Calculated properties

When the ligand transfer F* + SnCl4 → Cl* + SnFCl3, which hands Cl to the added Zr atom (originally bonded to 6 F) on β-ZrF<sub>4</sub>(100) with one additional formula unit of ZrF<sub>4</sub> (1.54 nm² supercell) is calculated with r2SCAN+rVV10 (remark: not checked against measurements), the energy of adsorption before the reaction step (negative if bound) is -0.94 eV, the energy of reaction between the separated reactants and the separated products is 0.60 eV, the reaction energy to the adsorbed products, referenced to the separated reactants, excluding desorption is -0.64 eV and the desorption energy of the product molecule is 1.23 eV.
When the reaction CH3CH2I* → C2H5* + I* on Rh(111) precovered with 1.3 hfac per nm² (1.57 nm² cell, hfac: hexafluoroacetylacetonate) is calculated with rev-vdW-DF2 (remark: this method missed its lab check on clean surfaces' barriers; the clean surface's cell may differ in width; further bonds break past the saddle), the difference in gas-referenced transition-state energy between the covered and clean surfaces (covered − clean) is -0.36 eV.
When an In atom (bonded to 6 O; 3.75 Å from the defect) at an O vacancy (charge +2; the missing O was bonded to 3 In and 1 Zn; nearest metals In at 2.0 Å, Zn at 2.2 Å, In at 2.2 Å, In at 2.9 Å and Zn at 3.1 Å) in amorphous phase of In-Ga-Zn-O with 10:1:1 cation stoichiometry is calculated with r2SCAN (remark: not checked against measurements; a learned potential made the glass; includes a lasting rearrangement of the glass; without the cell's charged background, about 0.2 eV higher per unit of positive charge; with the core hole its sign may differ), the ΔE<sub>B</sub>(In 1s, initial state) with respect to the pristine-film In average is 0.07 eV and the change in the atom's initial-state In 1s binding energy on introducing the defect is 0.11 eV.
When polar orthorhombic (Pca21) ZrO2 with Er on 6.25% of the cation sites and compensating vacancies on 1.56% of the O sites (clamped to the polar phase's (111) plane at -2% biaxial strain, in its own lowest orientation, one quasi-random Zr30Er2O63 cell) is calculated with r2SCAN (remark: not checked against measurements), the ΔE relative to the polar Pca2_1 film is -0.7 meV per formula unit.
When an O atom (bonded to 3 Ga; 2.73 Å from the defect) at an O vacancy (charge +2; the missing O was bonded to 3 Ga; nearest metals Ga at 1.8 Å, Ga at 2.3 Å, Ga at 2.4 Å, Ga at 2.5 Å and In at 3.5 Å) in a-In-Ga-O (cation ratio In:Ga = 1:5) is calculated with r2SCAN (remark: such values missed their lab check; a learned potential made the glass), the ¹⁷O quadrupolar coupling constant C_Q is 6.14 MHz and the electric field gradient asymmetry parameter is 0.22.
When hafnium-site cobalt (CoHf) in zircon-type HfSiO<sub>4</sub> (M<sub>tot</sub> = 5 μ_B at q = 0, M<sub>tot</sub> = 4 μ_B at q = -1) is calculated with r2SCAN (remark: the carrier changes its orbital on the way; from an extrapolated curve; such barriers missed their lab check, and real ones can be far lower), the classical hole-capture energy barrier from the crossing of the configuration-coordinate curves, initial charge -1 is 0.00 eV and the Marcus barrier for hole capture in charge state -1 is 0.00 eV.
When gaseous Sc(OH)3 (name: trihydroxoscandium) is calculated with G0W0@ωB97X-D3(BJ)//ωB97X-D3(BJ) (remark: not checked against measurements), the ionization energy of occupied level 1, counted from the highest, degenerate levels grouped is 10.9 eV, the ionization energy of occupied level 2, counted from the highest, degenerate levels grouped is 11.3 eV, the ionization energy of occupied level 3, counted from the highest, degenerate levels grouped is 11.5 eV, the ionization energy of occupied level 4, counted from the highest, degenerate levels grouped is 15.9 eV, the ionization energy of occupied level 5, counted from the highest, degenerate levels grouped is 16.4 eV and the ionization energy of occupied level 6, counted from the highest, degenerate levels grouped is 29.5 eV.
We ran PBE0-D3(BJ)//ωB97X-D3(BJ) on the gas-phase dissociative ionization e⁻ + P(NEtMe)2(OH) → P(NEtMe)2 + OH⁺ + 2 e⁻ (remark: not checked against measurements) and found that its thermochemical threshold at 0 K is 16.95 eV.
We ran rev-vdW-DF2 on formation of cyclo[CCH<sub>2</sub>CH<sub>2</sub>CHCCHCH<sub>2</sub>CH]* and H* from cyclo[CCHCH<sub>2</sub>CH<sub>2</sub>CHCHCH<sub>2</sub>CH]* on the Pt(111) facet (remark: this method missed its lab check) and found that its transition-state energy relative to the adsorbed reactant is 0.48 eV.
We ran transition-state theory on r2SCAN+rVV10 on the reaction OH* + H2S → SH* + H2O (surface group's replacement) on hydroxylated rutile-phase SnO<sub>2</sub>(110) bearing 4.7 terminal and 4.7 bridging OH groups per nm² (1.29 nm² supercell) (remark: not checked against measurements; sensitive to the slab's thickness) and found that its base-10 logarithm of the per-site rate (s⁻¹, per free site) of barrier crossing from the gas at 1 Torr and 100 °C is -9.9, its base-10 logarithm of the per-site rate (s⁻¹, per free site) of barrier crossing from the gas at 1 Torr and 200 °C is -7.4, its base-10 logarithm of the per-site rate (s⁻¹, per free site) of barrier crossing from the gas at 1 Torr and 300 °C is -5.8, its base-10 logarithm of the per-site rate (s⁻¹, per free site) of barrier crossing from the gas at 1 Torr and 400 °C is -4.6, its log10[k(100 °C)/s⁻¹], starting from the adsorbed state is -4.1 and its log10[k(200 °C)/s⁻¹], starting from the adsorbed state is -0.8.
When the dissociation of adsorbed PH into adsorbed H and P on Co/Si-terminated CoSi<sub>2</sub>(110) is calculated with rev-vdW-DF2, the length of the breaking P-H bond in the transition state is 2.18 angstrom, the absolute value of the transition-state imaginary frequency, frozen slab is 439 cm^-1, the transition-state net Bader charge of the adsorbate is -0.56 e and the zero-point energy correction to the forward activation energy is -0.07 eV.
When titanium-site bismuth (BiTi) in TiN (space group Fm-3m) is calculated with optB86b-vdW on r2SCAN geometries (remark: not checked against measurements), the solution energy of Bi relative to bulk Bi and bulk Ti is 9.52 eV.